When Ni3Ta2 in No. 129 (+1% biaxial strain in the (001) plane) is calculated with PBEsol, the density of states within about 0.2 eV of the Fermi level is 0.500 states/eV per atom, the energy relative to the unstrained cell is 2.947 meV/atom and the mean in-plane stress, positive in tension is 3.624 GPa.
When CoTa2 in No. 140 is calculated with LAK (remark: doubtful: the average over energy may be far from the value at the Fermi level itself, and can even change the other way), the density of states within about 0.2 eV of the Fermi level is 0.869 states/eV per atom.
We ran HSE06 on In4Fe in No. 229 (remark: doubtful) and found that its density of states within about 0.2 eV of the Fermi level is 0.444 states/eV per atom, its shear modulus (Hill average) is 27.21 GPa, its Young's modulus (Hill average) is 69.15 GPa, its elastic constant C11 is 89.26 GPa, its elastic constant C12 is 30.76 GPa and its elastic constant C44 is 25.93 GPa.
We ran PBEsol on CrCa2O4 in No. 139 and found that its density of states within about 0.2 eV of the Fermi level is 0.330 states/eV per atom, its spin polarisation near the Fermi level is 86.08 % and its largest spin moment on one atom is 1.641 μB.
We ran PBEsol on Al4Fe3Mn2 in No. 164 (at 8 GPa) and found that its density of states within about 0.2 eV of the Fermi level is 0.845 states/eV per atom, its spin polarisation near the Fermi level is -25.52 % and its largest spin moment on one atom is 1.578 μB.
When ZnWN2 in P63mc (at 20 GPa) is calculated with LDA, the density of states within about 0.2 eV of the Fermi level is 0.017 states/eV per atom.
We ran LDA on SnNi2Zr in No. 194 and found that its density of states within about 0.2 eV of the Fermi level is 0.701 states/eV per atom.
We ran PBEsol on NiTa in No. 221 and found that its density of states within about 0.2 eV of the Fermi level is 1.315 states/eV per atom and its mean Fermi velocity is 3.476 10⁵ m/s.
We ran r²SCAN+D3(BJ) on Zn4Se3 in R-3m and found that its density of states within about 0.2 eV of the Fermi level is 0.358 states/eV per atom.
We ran SOGGA11 on Sr2ZrNbO6 in C2/m and found that its density of states within about 0.2 eV of the Fermi level is 0.228 states/eV per atom.
When Ga2B2N3As in No. 156 is calculated with rev-vdW-DF2, the density of states within about 0.2 eV of the Fermi level is 0.212 states/eV per atom.
We ran r²SCAN-L on Ba3Ge2Si2 in No. 71 (at 6 GPa) and found that its density of states within about 0.2 eV of the Fermi level is 0.496 states/eV per atom.